{"formula": "reaction Ru(cymene)(chd)* → Ru(cyclo[CH2CHCHCHCHCH])(cymene)* + H* on Ru(10-15) precovered with 11.8 H per nm²", "case": "1.69 nm² cell, chd: 1,3-cyclohexadiene, cymene: p-cymene", "xc": "r²SCAN+rVV10//rev-vdW-DF2", "remark": "the same calculation in rev-vdW-DF2 missed its lab check on clean surfaces' barriers; no saddle, as the path falls straight to the products", "energy of the proposed path's top relative to the gas-phase reactant [eV]": -4.09}
{"formula": "HCOOH* → COOH* + H* on Mo(321) precovered with 5.4 I/nm²", "case": "lateral cell area: 1.11 nm²", "xc": "RPBE//rev-vdW-DF2", "remark": "the layer rearranges into a higher form than its reference, and a lower one may exist; any barrier to entering the layer is left out; no saddle, as the path falls straight to the products", "energy of the proposed path's top relative to the gas-phase reactant [eV]": 0.83}
{"formula": "SiH2Cl2* → SiHCl2* + H* over Si-terminated NbSi2(10-12) in the presence of 7.8 CH3 per nm²", "case": "lateral cell area: 1.53 nm²", "xc": "r²SCAN+rVV10//rev-vdW-DF2", "remark": "the same calculation in rev-vdW-DF2 missed its lab check on clean surfaces' barriers; the surface itself rearranges; the layer rearranges into a higher form than its reference, and a lower one may exist; may include a further rebuilding of the surface; the barrier may be far too high, as the top wasn't joined to the reactant; any barrier to entering the layer is left out; no saddle, as the path falls straight to the products", "energy of the proposed path's top relative to the gas-phase reactant [eV]": 0.43}
{"formula": "surface reaction MoCl4_ad → MoCl3_ad + Cl_ad on Si-terminated Mo3Si(110) in the presence of 17.7 coadsorbed Mo per nm²", "case": "lateral cell area: 1.35 nm²", "xc": "optB88-vdW//rev-vdW-DF2", "remark": "the same calculation in rev-vdW-DF2 missed its lab check on clean surfaces' barriers; no saddle, as the path falls straight to the products; a reactant or product has no intact minimum", "energy of the proposed path's top relative to the gas-phase reactant [eV]": -7.58}